According to rev-vdW-DF2, the band of the O-H stretch of hydrogen-bonded OH bonded to Si (the lower in wavenumber of 2 such; one mode per cell) at the reacting site before the step O-H* + Si(nPr)(OMe)3 → O-Si(OMe)3* + C3H8 on amorphous SiO2 with a surface OH density of 4.1 nm⁻² (cell area 1.5 nm²) (remark: such values missed their lab check in r2SCAN+rVV10; one small patch, and a learned potential made the glass) has a vibrational frequency in the harmonic approximation of 3288 1/cm.